Simulation summary

PBEsol on HSE06 geometries gives B replacing Al complexed with Be replacing Al in AlN (aluminium nitride) (charge 0, spin 1/2, about C1 symmetry, nucleus: N with 1 B at 1.67 Å and 3 Al at 1.93 to 1.94 Å, 2.5 Å from the atom with the most spin) an isotropic ¹⁴N hyperfine coupling a of 13.0 MHz, an axial ¹⁴N hyperfine coupling b (A∥ = a + 2b) of 5.68 MHz, a quadrupole coupling eQVzz/h of ¹⁴N of 1.60 MHz and a net spin on the atom (in its Voronoi cell) of 0.108 electrons.
r2SCAN on HSE06 geometries gives Al replacing Zr complexed with N replacing O in ordered Hf0.5Zr0.5O2 in No. 7 (polar orthorhombic phase, Hf and Zr in alternate (001) planes, charge +3, spin 1/2, on the O site with 1 Hf and 2 Zr at a mean 2.11 Å, about C1 symmetry, nucleus: Hf with 7 O at 2.10 to 2.25 Å, 3.17 Å from the atom with the most spin) a net spin on the atom (in its Voronoi cell) of 0.005 electrons.
DFT-r2SCAN gives a Zn atom (bonded to 4 O; 2.51 Å from the defect) at interstitial H (charge +1; as a hydroxyl; nearest metals Zn at 2.5 Å, Zn at 2.5 Å, In at 2.7 Å, In at 2.7 Å and In at 2.7 Å) in a-InGaZnO (In:Ga:Zn = 1:1:2) (remark: not checked against measurements; a learned potential made the glass; includes a lasting rearrangement of the glass; without the cell's charged background, about 0.2 eV higher per unit of positive charge; with the core hole its sign may differ) an initial-state Zn 1s binding-energy shift (relative to its element's mean in the defect-free film) of 0.02 eV and an initial-state Zn 1s binding-energy shift (relative to the same atom without the defect) of 0.33 eV.
rev-vdW-DF2 gives CH3CHCH2/Rh(100) a zero-point energy change on adsorption of -0.01 eV, a net Bader charge on the adsorbate of -0.08 e, a work function change on adsorption (one adsorbate per 1.16 nm²) of -0.51 eV and a highest harmonic wavenumber of the adsorbate of 3008 cm-1.